Calculated properties

We ran rev-vdW-DF2 on CCHCHCCHC* → CCHCHC* + CHC* on the Si-terminated C49-TiSi2(021) surface (a < c < b) (remark: not checked against measurements) and found that its reaction energy (each species adsorbed separately) is 0.37 eV.
When the reaction BuPO3H2 → O2P(OH)Bu* + H* (by O-H scission; BuPO3H2 = butylphosphonic acid) on Pt(111) (clean surface) (surface cell area 1.07 nm²) is calculated with r2SCAN+rVV10 (remark: not checked against measurements; its electronic state is in doubt), the reaction energy (from the separated reactants to the adsorbed products) is -1.57 eV.